| formula | symmetry | case | functional | remark | direct multiphonon capture cross-section at 300 K (hole capture at charge 0) [cm²] | direct multiphonon capture cross-section at 150 K (hole capture at charge 0) [cm²] | direct multiphonon capture cross-section at 450 K (hole capture at charge 0) [cm²] | direct multiphonon capture coefficient at 300 K (hole capture at charge 0) [cm³/s] | activation energy of the capture cross-section near 300 K (hole capture at charge 0) [eV] |
|---|---|---|---|---|---|---|---|---|---|
| zinc-blende GaAs | F-43m | Be on Ga's site next to a vacancy of As, net spin 1 μB at charge +1 and 0 μB at charge 0, in a metastable form at charge +1 and 0 | HSE06 + one-dimensional multiphonon theory | one charge is never the lowest (negative U); one vibration describes it poorly; such values missed their lab check badly, and real capture can be far faster | 5.7e-18 | 8.1e-21 | 4.4e-17 | 8.8e-11 | 0.16 |